Simulation summary

Q: What does r²SCAN give for a V_Si center in alpha-quartz SiO2 (space group P3221, trigonal) (net spin moment: 1 μB for charge -1, 0 μB for charge -2, metastable defect configuration for charge -1) (remark: one charge is never the lowest (negative U); from an extrapolated curve; such barriers missed their lab check, and real ones can be far lower)?
A: The classical hole capture barrier at charge -2 from the configuration coordinate diagram is 1.55 eV.

Q: What does HSE give for a Ti_Si center in beta-Si3N4 (space group P63/m, hexagonal) (μ_tot(q = -1) = 1 μB, μ_tot(q = -2) = 2 μB) (remark: such barriers missed their lab check, and real ones can be far lower)?
A: The electron capture barrier Eb (classical, CCD, initial charge state q = -1) is 0.04 eV and the non-radiative electron-capture barrier by Marcus theory, starting from charge state -1 is 0.04 eV.

Q: What does DD-r2SCAN give for the (H_i–Fe_i) defect complex in Si (net spin moment: 2 μB for charge +1, 3 μB for charge 0, metastable defect configuration for charge 0) (remark: one vibration describes it poorly; the carrier changes its orbital on the way; from an extrapolated curve; such barriers missed their lab check, and real ones can be far lower)?
A: The electron capture barrier Eb (classical, CCD, initial charge state q = +1) is 0.00 eV and the non-radiative electron-capture barrier by Marcus theory, starting from charge state +1 is 0.00 eV.

Q: What does HISS give for the (H_i–F_i) defect complex in monoclinic HfO2 (space group P21/c, monoclinic) (net spin moment: 1 μB for charge -1, 0 μB for charge -2, metastable defect configuration for charge -1) (remark: one charge is never the lowest (negative U); the pair isn't bound at some charges; such barriers missed their lab check, and real ones can be far lower)?
A: The electron capture barrier Eb (classical, CCD, initial charge state q = -1) is 0.12 eV and the non-radiative electron-capture barrier by Marcus theory, starting from charge state -1 is 0.17 eV.

Q: What does HISS give for the (H_i–Ge_Ga) defect complex in gallium nitride (GaN) (net spin moment: 0 μB for charge +2, 1 μB for charge +1, metastable defect configuration for charge +2) (remark: one charge is never the lowest (negative U); the pair isn't bound at some charges; from an extrapolated curve; such barriers missed their lab check, and real ones can be far lower)?
A: The electron capture barrier Eb (classical, CCD, initial charge state q = +2) is 0.11 eV, the non-radiative electron-capture barrier by Marcus theory, starting from charge state +2 is 0.03 eV and the Marcus-theory energy barrier to hole capture, initial charge +1 is 0.12 eV.

Q: What does r²SCAN give for the (V_O–Al_Ga) defect complex in indium gallium zinc oxide (InGaZnO4) (space group P2/m, monoclinic) (ordered cation arrangement, at the O site with 2 Ga and 2 Zn nearest neighbours, mean distance 1.99 Å, net magnetization 1 μB in charge state +1 and 0 μB in charge state 0, metastable structure in charge state +1) (remark: one charge is never the lowest (negative U); the pair isn't bound at some charges; such barriers missed their lab check, and real ones can be far lower)?
A: The electron capture barrier Eb (classical, CCD, initial charge state q = +1) is 0.05 eV, the non-radiative electron-capture barrier by Marcus theory, starting from charge state +1 is 0.05 eV and the Marcus-theory energy barrier to hole capture, initial charge 0 is 0.01 eV.

Q: What does DD-r2SCAN give for a W_Si center in 4H-SiC (space group P63mc, hexagonal) (k configuration on the Si sublattice, M(q = +1) = 1 μ_B, M(q = 0) = 2 μ_B) (remark: from an extrapolated curve; such barriers missed their lab check, and real ones can be far lower)?
A: The classical hole capture barrier at charge 0 from the configuration coordinate diagram is 1.49 eV.